DFT results

monoclinic CdBa₂B₂O₆ [C2/m], uniaxially strained by +3% along [010], zero transverse strain by r²SCAN => lowest optical phonon at the zone centre (negative if imaginary) 73.33 cm⁻¹, mean electronic relative permittivity 3.345, long-wavelength refractive index (mean over directions) 1.829
tetragonal AlNaTe₂ [I4̄2d] by GGA-PBEsol => lowest optical phonon at the zone centre (negative if imaginary) 33.80 cm⁻¹, mean electronic relative permittivity 5.930, long-wavelength refractive index (mean over directions) 2.435, birefringence (extraordinary less ordinary index) -0.017